Simulation summary

LaAgSeTe in P2$_1$/c, #14, neutral Se on the Te site, supercell of 32 atoms / DD-PBE0 / computed largest eigenvalue gap in the neighborhood of the Fermi level: 1.185 eV / computed electronic gap between occupied and empty levels: 1.185 eV